The (10-10) facet of Ba₃FeSb₂O₆ (#164) (5.0 Å slab) was studied in r2SCAN (remark: not the ground state; doubtful), where its near-E_F spin polarization equals 78.42 %.
Within r²SCAN+rVV10, a neutral Cu vacancy (V_Cu) in Ba₃RuCu₂O₉ (#164) (simulation box of 30 atoms) (remark: doubtful: the cells may be in different spin or electronic states, so their differences needn't come from the stated change) is found to have a near-E_F spin polarization of 54.35 % and a cell spin magnetic moment of 2.728 μB.
Within HSE06, the (1 1 0) facet of Y₂CoAg (#123) (7.1 Å slab) is found to have a near-E_F spin polarization of 2.22 % and a highest spin moment of any atom of 1.769 μB.
Within HSE06, the (101) surface of MgZr3Co2 (P4/mmm) (5.9 Å film) is found to have a near-E_F spin polarization of 6.55 % and a highest spin moment of any atom of 1.502 μB.
The (100) surface of Fe2CoNi3 (Cmmm) (6.9 Å film) was studied in PBEsol (remark: doubtful), where its near-E_F spin polarization equals -64.92 %.
full-Heusler MnFe₂Si was studied in AM05 (remark: doubtful: the average over energy may be far from the value at the Fermi level itself, and can even change the other way), where its near-E_F spin polarization equals 82.40 %.
Within r2SCAN, the (110) surface of MnFe3PtNi3 (P4mm) (3.7 Å film) (remark: doubtful) is found to have a near-E_F spin polarization of -59.16 %.
A neutral Co-on-Ta antisite (Co_Ta) in Ti₂Ta₂Co (#139) (simulation box of 25 atoms) was studied in WC, where its near-E_F spin polarization equals -1.16 % and its highest spin moment of any atom equals 0.396 μB.
NiI₃ (#148) was studied in r²SCAN+D3(BJ), where its near-E_F spin polarization equals 87.76 % and its highest spin moment of any atom equals 0.987 μB.
K2Na3LiNi2O4 (C222) was studied in PBEsol, where its near-E_F spin polarization equals -97.21 %, its Hill-averaged shear modulus G_H equals 12.28 GPa, its Young's modulus (Voigt–Reuss–Hill average) equals 33.76 GPa, its maximum zone-centre vibrational frequency of the computational cell equals 686.1 cm⁻¹, its highest spin moment of any atom equals 0.728 μB and its E_mix (ref. KNa₂NiO₂ and KLi₂NiO₂, both I4/mmm) equals 10.85 meV per atom.
The (1 0 0) facet of MgFe₄Sn₆ (#121) (9.8 Å slab) was studied in PBEsol (remark: doubtful), where its near-E_F spin polarization equals -43.71 %.
Within HSE06, the (10-10) surface of RhPt2Zn (R-3m) (7.9 Å film) (remark: doubtful) is found to have a near-E_F spin polarization of -31.10 %.
W substituting for V in Ti3VC2 (P63/mmc) (1 in 8) was studied in PBEsol, where its near-E_F spin polarization equals 1.25 %, its cell spin magnetic moment equals 0.980 μB and its highest spin moment of any atom equals 0.325 μB.
Within MS-PBEl, Ni on the vanadium site (Ni_V) in Rb₂LiVF₆ (#225) (1 of 4 replaced) is found to have a near-E_F spin polarization of 99.70 %, a cell spin magnetic moment of 7 μB and a highest spin moment of any atom of 1.751 μB.
Fe on the Cu site (Fe_Cu) (site 3 of 3) in Mg₃IrCu₂ (#164) (1 of 12 replaced) was studied in LDA, where its near-E_F spin polarization equals -19.10 %, its cell spin magnetic moment equals 2.939 μB and its highest spin moment of any atom equals 2.616 μB.
Lu on the vanadium site (Lu_V) in B2 VRu (#221) (12.5% Lu substitution) was studied in LDA (remark: doubtful), where its near-E_F spin polarization equals 12.80 %, its cell spin magnetic moment equals 2.406 μB and its highest spin moment of any atom equals 0.425 μB.